Computed values

Crystal & Case & Method & Remark & ¹⁷O quadrupole coupling C_Q (eQV_zz/h) [MHz] & EFG asymmetry parameter η \\
\hline
low-density amorphous InGaZnO$_4$ (5.24 g/cm³) & O atom (bonded to 2 In and 1 Ga; 3.19 Å from the defect) at interstitial H (charge +1; as a hydroxyl; nearest metals Ga at 2.5 Å, Zn at 2.5 Å, Zn at 2.9 Å, In at 3.1 Å and In at 3.4 Å) & r2SCAN & such values missed their lab check; a learned potential made the glass & 4.73 & 0.52 \\